1. α-Al2O3 (R-3c), Sb on Al's site, charge -3, spin 1/2, about C1 symmetry, nucleus: Sb with 3 O at 2.12 to 2.34 Å, part of the defect and with the most spin: PBEsol on HSE06 geometries (remark: this charge is never the stable one; the isotropic part lacks core polarization; in a test radical the isotropic part was over 25% off the all-electron value) ¹²¹Sb isotropic hyperfine parameter a -203 MHz, anisotropic HFCC A_dip(¹²¹Sb) (with A∥ = A_iso + 2A_dip) 422 MHz